We ran DFT-PBEsol on Sn2Nb3Hf in Amm2 (remark: doubtful: it relaxed to a cell whose proportions differ from the given one's by over 8%) and found that its longitudinal sound velocity vl (polycrystalline) is 5.054 km/s, its shear sound speed (polycrystalline) is 2.767 km/s and its elastic-constant Debye temperature TD is 342.8 K.

We ran PET-OMAD-S (machine-learned potential) on NbHf3C4 in Pm-3m and found that its longitudinal sound velocity vl (polycrystalline) is 6.292 km/s, its shear sound speed (polycrystalline) is 3.735 km/s and its elastic-constant Debye temperature TD is 539.6 K.

We ran DFT-PBEsol on Ga2AlMo3Sb3 in Fmm2 and found that its longitudinal sound velocity vl (polycrystalline) is 5.928 km/s, its shear sound speed (polycrystalline) is 3.659 km/s and its elastic-constant Debye temperature TD is 468.2 K.

We ran DFT-PBEsol on Nb4VCrC2N4 in Cm and found that its longitudinal sound velocity vl (polycrystalline) is 8.697 km/s, its shear sound speed (polycrystalline) is 5.018 km/s and its elastic-constant Debye temperature TD is 768.8 K.

When Li6OTe2 in Fm-3m is calculated with SevenNet-l3i5 (machine-learned potential), the longitudinal sound velocity vl (polycrystalline) is 3.648 km/s, the shear sound speed (polycrystalline) is 2.012 km/s and the elastic-constant Debye temperature TD is 254.4 K.

We ran MACE-MPA-0 (machine-learned potential) on PdFe4Hf in F-43m and found that its longitudinal sound velocity vl (polycrystalline) is 5.497 km/s, its shear sound speed (polycrystalline) is 2.940 km/s and its elastic-constant Debye temperature TD is 408.5 K.

When GaAl5Mg2Ba2 in C222 is calculated with DFT-PBEsol (remark: doubtful: it relaxed to a cell whose proportions differ from the given one's by over 8%), the longitudinal sound velocity vl (polycrystalline) is 5.025 km/s, the shear sound speed (polycrystalline) is 3.015 km/s and the elastic-constant Debye temperature TD is 343.2 K.

When In2VNb5 in I4/mmm is calculated with hybrid DFT (HSE06), the longitudinal sound velocity vl (polycrystalline) is 5.165 km/s, the shear sound speed (polycrystalline) is 2.550 km/s and the elastic-constant Debye temperature TD is 324.3 K.

We ran DFT-PBEsol on Au2K2Se3S in Amm2 and found that its longitudinal sound velocity vl (polycrystalline) is 2.608 km/s, its shear sound speed (polycrystalline) is 1.405 km/s and its elastic-constant Debye temperature TD is 156.9 K.

We ran DFT-PBEsol on HgCdZnMgSe4 in I-4 and found that its longitudinal sound velocity vl (polycrystalline) is 3.663 km/s, its shear sound speed (polycrystalline) is 1.741 km/s and its elastic-constant Debye temperature TD is 196.2 K.

We ran PET-OMAD-S (machine-learned potential) on InCu4Mg in F-43m and found that its longitudinal sound velocity vl (polycrystalline) is 4.566 km/s, its shear sound speed (polycrystalline) is 2.386 km/s and its elastic-constant Debye temperature TD is 329.4 K.

We ran BEEF-vdW on V3TaC4 in Pm-3m and found that its longitudinal sound velocity vl (polycrystalline) is 8.477 km/s, its shear sound speed (polycrystalline) is 5.110 km/s and its elastic-constant Debye temperature TD is 789.1 K.